We ran r2SCAN+rVV10 on the (11-20) ZnNiBe₆ surface in R-3m, rhombohedral (3.7 Å thick layer) and found that its work function is 5.0 eV.